First-principles data

- SrPtSi (space group P213): DFT (PBE) density of states within about 0.4 eV of the Fermi energy 0.261 states/eV per atom
- MoRu2Al (space group Fm-3m), In_Al center, 1 in 8: SCAN density of states within about 0.4 eV of the Fermi energy 0.772 states/eV per atom
- Ti3W2Al11 (space group P4mm), Sn_Al center (site 1 of 7), 9.09% Sn: WC density of states within about 0.4 eV of the Fermi energy 0.471 states/eV per atom
- C14 HfAl2 (space group P63/mmc), neutral Hf vacancy, 36-atom cell: DFT-LDA density of states within about 0.4 eV of the Fermi energy 0.363 states/eV per atom
- ZrAl3 (space group C2/m), neutral Zr vacancy, 32-atom cell: LAK density of states within about 0.4 eV of the Fermi energy 0.277 states/eV per atom
- TiTaAl6 (space group Cmmm), V_Ta⁰ center, 32-atom cell: rSCAN density of states within about 0.4 eV of the Fermi energy 0.298 states/eV per atom
- Nb2ZrTiO8 (space group I4/mmm): DFT (PBE) (remark: doubtful) density of states within about 0.4 eV of the Fermi energy 0.599 states/eV per atom, DOS spin polarization near E_F 21.92 %
- NbW2MoS8 (space group Pmm2), S_W⁰ center (site 1 of 2), 24-atom cell: PBE+D3(BJ) density of states within about 0.4 eV of the Fermi energy 0.189 states/eV per atom
- SnSTe, sheet: RPBE+D3 density of states within about 0.4 eV of the Fermi energy 0.229 states/eV per atom
- YB6 (space group Pm-3m), V_Y⁰ center, 28-atom cell: DFT (PBE) density of states within about 0.4 eV of the Fermi energy 0.061 states/eV per atom
- CrTi2ZrN4 (space group P1): DFT (PBE) density of states within about 0.4 eV of the Fermi energy 0.318 states/eV per atom, DOS spin polarization near E_F -26.92 %, maximum local spin moment 1.368 Bohr magnetons
- Na2FeZnAs2 (space group P-4m2), Fe_As⁰ center, 24-atom cell: DFT (PBEsol) (remark: not the ground state) density of states within about 0.4 eV of the Fermi energy 0.608 states/eV per atom, DOS spin polarization near E_F -56.45 %, total spin magnetic moment of the cell 14.42 Bohr magnetons, maximum local spin moment 2.655 Bohr magnetons
- Mg3PSb (space group Cmme): PBE+D3(BJ) density of states within about 0.4 eV of the Fermi energy 0.219 states/eV per atom
- L12 Fe3Ga: DFT (PBEsol) (remark: doubtful) density of states within about 0.4 eV of the Fermi energy 0.651 states/eV per atom
- calcite-type FeBO3 (space group R-3c), Si_B center, 12.5% Si: r2SCAN meta-GGA (remark: not the ground state; doubtful: two programs disagree under PBEsol) density of states within about 0.4 eV of the Fermi energy 0.359 states/eV per atom, DOS spin polarization near E_F -99.98 %
- Fe (space group R-3m), Co_Fe center, under +4.5% of biaxial strain in the (111) plane, 11.1% Co: r2SCAN meta-GGA density of states within about 0.4 eV of the Fermi energy 0.579 states/eV per atom, DOS spin polarization near E_F -59.68 %, total spin magnetic moment of the cell 23.85 Bohr magnetons, maximum local spin moment 2.943 Bohr magnetons
- MnFeNi2 (space group P4/mmm), Cu_Ni center, 25% Cu: r2SCAN meta-GGA density of states within about 0.4 eV of the Fermi energy 0.595 states/eV per atom, DOS spin polarization near E_F -53.60 %, total spin magnetic moment of the cell 15.53 Bohr magnetons, maximum local spin moment 3.701 Bohr magnetons
- Rh3Al (space group P63/mmc), Al_Rh⁰ center, 24-atom cell: r2SCAN meta-GGA density of states within about 0.4 eV of the Fermi energy 0.835 states/eV per atom
- Ag (space group Im-3m): DFT (PBE) (remark: doubtful) density of states within about 0.4 eV of the Fermi energy 0.287 states/eV per atom
- Hf2Zr2C3N (space group R-3m), Bi substituting for Hf, 1 in 8: TPSS density of states within about 0.4 eV of the Fermi energy 0.138 states/eV per atom
- ordered HfTe0.5Se1.5 (space group P-3m1): DFT-LDA density of states within about 0.4 eV of the Fermi energy 0.181 states/eV per atom
- ordered WSe0.5Te1.5 (space group Pm), V_Se⁰ center (site 1 of 2), 24-atom cell: r2SCAN+D3(BJ) density of states within about 0.4 eV of the Fermi energy 0.300 states/eV per atom
- R8 Ge, C_Ge center (site 1 of 2), 1 in 32: DFT (PBE) density of states within about 0.4 eV of the Fermi energy 0.158 states/eV per atom
- TaWS2Se2 (space group P3m1), Br_Se center (next to 3 W), 1 in 8: r2SCAN+rVV10 (remark: doubtful: the cells may differ in a second way, such as a distortion that only some of them made, so their differences needn't come from the stated change) density of states within about 0.4 eV of the Fermi energy 0.383 states/eV per atom
- orthorhombic RuB2, Fe_Ru center, 1 in 8: DFT (PBEsol) density of states within about 0.4 eV of the Fermi energy 0.280 states/eV per atom
- HfTi5N6 (space group P-1): DFT (PBE) density of states within about 0.4 eV of the Fermi energy 0.414 states/eV per atom
- ordered W0.5Mo0.5 (space group Cmmm), Nb_Mo center, 25% Nb: vdW-DF-C09 density of states within about 0.4 eV of the Fermi energy 0.491 states/eV per atom
- Ba2Ag2CS (space group P-6m2): r2SCAN meta-GGA density of states within about 0.4 eV of the Fermi energy 0.166 states/eV per atom
- MoVS2Se2 (space group P3m1): DFT-LDA density of states within about 0.4 eV of the Fermi energy 0.418 states/eV per atom, maximum local spin moment 0.017 Bohr magnetons
- ScZn3 (space group P63/mmc): SCAN density of states within about 0.4 eV of the Fermi energy 0.435 states/eV per atom
- Fe3Co2Ni (space group P4/mmm): LAK density of states within about 0.4 eV of the Fermi energy 0.679 states/eV per atom, DOS spin polarization near E_F -62.06 %, maximum local spin moment 3.158 Bohr magnetons
- Heusler NbRu2Al, Al_Ru⁰ center, 32-atom cell: r2SCAN meta-GGA (remark: doubtful) density of states within about 0.4 eV of the Fermi energy 0.161 states/eV per atom